rev-vdW-DF2 predicts that AsTe2 in C2/m has a net magnetic moment μ of 0.0 μB/atom.
r2SCAN predicts that Br₈K₆Sr in #225 has a modulus of elasticity in shear of 7 GPa and a Young's modulus of 19 GPa.
r2SCAN predicts that H2S in Pbcm has a high-frequency dielectric constant ε∞ (r2SCAN) of 2.91.
r2SCAN gives O₆ReSr₂Zn in #87 a formation enthalpy of -2.4 eV per atom.